DFT results

the reaction HF* → F* + H* on Mo(321) precovered with 10.8 F per nm², 1.11 nm² cell; RPBE//rev-vdW-DF2 (remark: the barrier may be too high, as the path starts above the reactants' lowest state); activation energy (E$_a$) relative to the adsorbed reactant state: 0.87 eV; activation energy of the reverse reaction from the separately adsorbed products: 1.23 eV; TS energy vs. gas-phase reactant: 0.88 eV
reaction cyclo[CCCHCHCH]* → CCHCHCHC* on Mo/Si-terminated tetragonal MoSi2(110); rev-vdW-DF2 (remark: this method missed its lab check; a much lower path may exist); activation energy (E$_a$) relative to the adsorbed reactant state: 1.97 eV
BOC(CH$_3$)(CHC(CH$_3$)(O))* → acac* + B* on the Ru(10-11) surface, acac: acetylacetonate; optB88-vdW//rev-vdW-DF2 (remark: the same calculation in rev-vdW-DF2 missed its lab check; the barrier may be too low, as DFT didn't follow the whole path); activation energy (E$_a$) relative to the adsorbed reactant state: 1.11 eV
reaction Mo(N(CH3)2)(NH3)* → Mo(N(CH3)2)* + NH3* on Mo/N-terminated β-Mo2N(001); r2SCAN+rVV10//rev-vdW-DF2 (remark: the same calculation in rev-vdW-DF2 missed its lab check); activation energy (E$_a$) relative to the adsorbed reactant state: 0.70 eV